InGa6P7 (space group #160)
functional: HSE06 hybrid DFT
calculated largest Eg near the Fermi energy: 1.986 eV
calculated HOMO-LUMO gap: 1.986 eV